Simulation summary

Mo substituting for Si at the (113) twin boundary in C54 TiSi2, substituting for Si 0.5 Å from the boundary plane, one solute atom per 0.72 nm², with a the shortest axis and c the longest; DFT (r2SCAN) (remark: not checked against measurements); E_seg relative to a substitutional site in bulk TiSi₂ (negative if bound): -1.35 eV